DFT results

At the r2SCAN+rVV10 level, ScAl₃C₃ (space group R3m) shows a net spin moment of 0.00 μ_B/atom.